First-principles data

## P21/c Hf₀.₅Zr₀.₅O₂ with 6.25% of the cations replaced by Na, charge-balanced by O vacancies at 4.69% site concentration, σ = 0, single SQS configuration, Hf₁₅Zr₁₅Na₂O₆₁
r²SCAN+rVV10 results
Z*(Na), mean: 1.11 e
Z*(Hf), mean: 5.08 e
Z*(Zr), mean: 5.16 e
Z*(O), mean: -2.55 e